{"formula": "SrAu6Si", "sg": "R-3m", "case": "(11-20) surface, 10.1 Å film", "xc": "HSE06", "density of states within about 0.2 eV of the Fermi energy [states/eV per atom]": 0.218}